Computed values

Compound, Symmetry, System, Method, Remark, Result
V2Cs4O7, "P63/mmc, No. 194", -, PBE+U, -, average volume per atom 25 Å3/atom
TlPb, R-3m, -, SCAN, -, DOS(EF) 0.450 states/eV per atom; avg. Fermi velocity vF 11.67 10⁵ m/s
Ba2TiSnO6, Pmm2, +1% biaxial strain in the (010) plane, DFT-PBE, doubtful, harmonic average of the effective mass of holes over crystal directions 1.157 m_e
tetragonal Ni2BaAs2, "I4/mmm, No. 139", -1.5% axial strain in the [001] direction, DFT-PBEsol, -, N(E) within ~0.2 eV of EF 0.762 states/eV per atom; strain energy per atom 0.542 meV per atom; stress along the uniaxial loading direction (positive for tension) -0.518 GPa